Computed values

We ran PET-OMat-S (machine-learned potential) on a substitutional antimony impurity at the tellurium site (Sb_Te) (next to 4 Hg) in ordered Cd0.2Hg0.8Se0.4Te0.6 in F222, #22 (sublattice concentration 1/9) and found that its substitution energy is 0.84 eV.
When neutral antisite gold on the silver sublattice (Au_Ag) (11-fold site) in Au4Ag7 in P-6m2, #187 (gold-rich, 33 atoms/cell) is calculated with r2SCAN+SOC (remark: doubtful: it includes the strain energy of another functional's geometry), the defect formation energy is -0.02 eV.
We ran r2SCAN+SOC on neutral interstitial hydrogen (H_i) in ordered Hf0.75Zr0.25C in P4/mmm, #123 (cell size N_atoms = 32) and found that its density of states within about 0.4 eV of the Fermi level is 0.129 states/eV per atom.
We ran r2SCAN on Li3TaO4 in I-43m, #217 and found that its mean electron mass is 1.36 m_e.